Crystal & Symmetry & Case & Method & Remark & Smallest-magnitude principal value of the ¹⁷⁷Hf hyperfine tensor [MHz] & ¹⁷⁷Hf A-tensor eigenvalue of intermediate magnitude [MHz] & ¹⁷⁷Hf principal hyperfine coupling constant (largest in magnitude) [MHz] \\
\hline
monoclinic HfO2 & P21/c & N on O's site next to N on O's site, charge +1, spin 1/2, on the O site with 3 Hf at a mean 2.08 Å and the O site with 3 Hf at a mean 2.08 Å, about C1 symmetry, nucleus: Hf with 6 O at 2.04 to 2.26 Å and 1 N at 2.19 Å, 3.04 Å from the atom with the most spin & HSE06 & the isotropic part lacks core polarization & 75.0 & 76.1 & 94.5 \\